formula; symmetry; method; volume [Å³/atom]
HfRuFeSi; Imm2; DFT-r2SCAN; 13.6